Simulation summary

Ti$_{3}$O$_{5}$ (Cmc2$_{1}$, No. 36) by r2SCAN+U -> energy above competing phases -8 meV/atom
RhMn$_{2}$Ti (P4/mmm, No. 123) by r2SCAN -> volume 14.4 Å³ per atom
Nb$_{2}$Sm$_{2}$O$_{7}$ (Fd$\bar{3}$m, No. 227) by r2SCAN (remark: 4f moments left out; the magnetic order is undecided) -> largest atomic moment 0.44 μB, magnetisation 0.00 T, size of the spin polarisation at Fermi level 0.00 %
AuTaWTe5 (P2/c) by r2SCAN+rVV10 -> formation energy -0.18 eV per atom
Fe$_{23}$O$_{32}$ (C2/m, No. 12) by r2SCAN+U -> largest atomic moment 3.92 μB, magnetisation 0.59 T, lead of parallel spins over the best other order -220 meV per magnetic atom
HfZr3C2 (Pmn21) by r2SCAN -> net magnetic moment 0.00 μB per atom
LuFe₄P₂ (P4₂/mnm, #136), treated as non-magnetic by r2SCAN -> volume 12.0 Å³ per atom
Fe$_{3}$VSc$_{2}$(10$\bar{1}$3) (P6$_{3}$/mmc, No. 194) by r2SCAN -> surface energy 2.05 J/m²
MnMgGe (P4/nmm, No. 129) by r2SCAN -> magnetisation with spins free to turn 0.39 T, lead of the lowest order, collinear or not, over parallel spins 173 meV per magnetic atom
MoHf$_{3}$As$_{6}$ (P2$_{1}$/m, No. 11) by r2SCAN+rVV10 -> formation energy -0.69 eV per atom
NbTeF2 (P4/mmm) by r2SCAN+rVV10 -> formation energy -2.12 eV per atom
SnZrSiO$_{6}$ (C2/m, No. 12) by r2SCAN -> volume 11.3 Å³ per atom
defect chalcopyrite Al$_{2}$CdS$_{4}$ by r2SCANh -> calculated band gap 4.02 eV [lab value: band gap = 4.2 eV (tetragonal, approximate)]
Cr$_{2}$GeTe$_{3}$ (P$\bar{3}$, No. 147) by r2SCAN+rVV10 -> formation energy -0.34 eV per atom
RuFeNiMgO$_{6}$ (R3, No. 146) by HSE06 -> calculated least direct gap 2.31 eV
Nb$_{2}$ScMgN$_{5}$ (P2/m, No. 10) by r2SCAN -> formation energy -1.34 eV per atom